Relaxed structures from a DFT study of the gas-phase protolysis Ru(CH2CHCH2)2(cod) + N2H4 → Ru(CH2CHCH2)(NH2NH)(cod) + CH3CHCH2; cod: 1,5-cyclooctadiene

They can include metastable forms and fragments. Learned potentials proposed many of the starting structures.

A free molecule (11 C, 20 H, 2 N and 1 Ru atoms, singlet), relaxed in ωB97X-D3(BJ):
34
pbc="F F F"
Ru 0.438 -0.216 -0.671
C 0.924 -2.283 -1.284
H 0.455 -2.942 -0.549
H 1.964 -2.533 -1.523
C 0.162 -1.645 -2.283
H 0.678 -1.295 -3.182
C -1.109 -1.092 -1.984
H -1.563 -0.448 -2.744
H -1.823 -1.644 -1.369
C -0.987 1.367 -0.392
H -1.154 1.874 -1.349
C 0.201 1.683 0.305
H 0.86 2.415 -0.184
C 0.338 1.625 1.823
H 0.976 2.457 2.162
H -0.641 1.797 2.294
C 0.941 0.289 2.281
H 2.042 0.37 2.278
H 0.657 0.061 3.326
C 0.56 -0.859 1.36
H 1.212 -1.735 1.452
C -0.756 -1.094 0.891
H -0.993 -2.135 0.648
C -1.973 -0.261 1.287
H -1.846 0.127 2.309
H -2.855 -0.919 1.335
C -2.249 0.883 0.295
H -2.757 1.728 0.799
H -2.943 0.532 -0.484
N 1.574 0.762 -2.105
H 1.42 1.767 -2.047
N 2.385 0.421 -0.998
H 3.102 -0.247 -1.245
H 2.761 1.189 -0.453
